DFT results

diamond cubic Si (Fd3̄m, cubic), substitutional S complexed with substitutional Te, charge 0, atom: S with 3 Si at 2.31 Å, part of the defect | r²SCAN ΔSCF (remark: such values missed their lab check, which had only other elements; one k-point can split like atoms by about 0.3 eV) | S 2p initial-state CLS vs. S_Si (q = 0): -0.90 eV